Ga-site-doped GaAs (F-43m) with 3.4×10²⁰ Tl atoms per cm³ (1.56% of that sublattice), neutral dopants on a regular lattice, r2SCAN cell of the dopant-free crystal, SOC off | TASK on r2SCAN geometries (remark: not checked against measurements) | energy of the L valley above the CBM (undoped) 0.338 eV | change with doping in the height of the L valley above the conduction band edge -0.003 eV
GaAs (F-43m) with Tl on 6.25% of the Ga sites (1.4×10²¹ cm⁻³), periodic array of neutral dopants, at the undoped r2SCAN lattice, no spin-orbit coupling | TASK on r2SCAN geometries (remark: not checked against measurements) | energy of the L valley above the CBM (undoped) 0.340 eV | change with doping in the height of the L valley above the conduction band edge 0.005 eV